Computed values

Formula & Symmetry & Case & Method & Average outward displacement of the defect's nearest neighbors [angstrom] & Displacement d$_{max}$ of the most displaced host atom [angstrom] \\
\hline
SnSi$_{2}$Ge$_{3}$ & P6$_{3}$mc & neutral Si-on-Ge antisite (next to 3 Si and 1 Sn), supercell size: 36 atoms & DFT-r2SCAN & -0.038 & 0.041 \\
MgZr$_{2}$Rh & P4mm & neutral Zr vacancy (4-fold site), supercell size: 32 atoms & DFT-r2SCAN & 0.028 & 0.166 \\
Hf$_{3}$Ti$_{2}$C$_{2}$N$_{3}$ & R$\bar{3}$m & neutral Ti-on-Hf antisite (next to 6 N), supercell size: 40 atoms & DFT-r2SCAN & -0.018 & 0.045 \\
Ta$_{5}$NbW$_{3}$Ru$_{3}$ & Pm & neutral W vacancy (site 3 of 3), supercell size: 24 atoms & DFT-r2SCAN & -0.044 & 0.046 \\
La$_{2}$AsSe & P4/mmm & neutral As vacancy, supercell size: 32 atoms & DFT-r2SCAN & 0.079 & 0.094 \\
ordered In$_{0.875}$Al$_{0.125}$P$_{0.5}$As$_{0.5}$ & Cmm2 & neutral P vacancy (next to 4 In), supercell size: 32 atoms & DFT-r2SCAN & -0.144 & 0.786 \\
β-silicon nitride & - & neutral N vacancy (site 1 of 2), supercell size: 28 atoms & DFT-r2SCAN & -0.078 & 0.080 \\
ZnAl$_{4}$GeN$_{6}$ & Cm & neutral N vacancy (site 3 of 4), supercell size: 36 atoms & DFT-r2SCAN & -0.032 & 0.077 \\
Ti$_{2}$VMo$_{5}$N$_{4}$ & Pmm2 & neutral Ti vacancy (site 2 of 2), supercell size: 24 atoms & DFT-r2SCAN & -0.012 & 0.134 \\
ordered Hf$_{0.5}$Ti$_{0.25}$Zr$_{0.25}$O$_{2}$ & I$\bar{4}$ & neutral Zr-on-Hf antisite (8-fold site), supercell size: 48 atoms & DFT-r2SCAN & 0.011 & 0.015 \\
Ru$_{5}$Rh$_{4}$Pt & Pm & neutral Ru vacancy (site 3 of 5), supercell size: 40 atoms & DFT-r2SCAN & -0.023 & 0.039 \\
ZrRuI$_{6}$ & P31m & neutral Zr-on-I antisite (site 2 of 2), supercell size: 24 atoms & r2SCAN+rVV10 & -0.305 & 0.598 \\
TaRuCoGa & F$\bar{4}$3m & neutral Ta-on-Ga antisite, supercell size: 32 atoms & DFT-r2SCAN & -0.021 & 0.054 \\
CaRhGa3 & I4mm & neutral Ga-on-Rh antisite, 25-atom cell & DFT-r2SCAN & 0.056 & 0.185 \\
In2GaAl3Sb6 & Pmm2 & neutral Sb-on-Al antisite (site 1 of 2), 48-atom cell & DFT-HSE06 & 0.263 & 0.300 \\
LaPt$_{3}$Al$_{2}$ & Cmcm & neutral La vacancy, supercell size: 24 atoms & DFT-r2SCAN & -0.251 & 0.330 \\